DFT results

We ran r²SCAN on a neutral vacancy on the Mg sublattice in Mg3Sb2P4 [P-43m, no. 215] (36-atom host supercell) and found that its electronic density of states near the Fermi level (within about 0.4 eV) is 0.270 states/eV per atom.
We ran PBEsol on NiIrGe2 [Pmn21, no. 31] and found that its electronic density of states near the Fermi level (within about 0.4 eV) is 0.257 states/eV per atom.
When Ru2PtAg [P3m1] is calculated with PBEsol+SOC, the electronic density of states near the Fermi level (within about 0.4 eV) is 0.744 states/eV per atom.
We ran PBE on NbSi2C3 [I-4m2, no. 119] and found that its electronic density of states near the Fermi level (within about 0.4 eV) is 0.380 states/eV per atom.